DFT results

CsKAgSb (P21/m)
functional: r2SCAN+rVV10
elastic constant (C11): 33.0 GPa
elastic constant (C12): 9.3 GPa
elastic constant (C13): 15.9 GPa
elastic constant (C22): 30.9 GPa
elastic constant (C23): 18.0 GPa
elastic constant (C33): 27.4 GPa

La2Cu3AuGe4 (P-4m2)
functional: r2SCAN
calculated band gap with spin-orbit coupling: 0.00 eV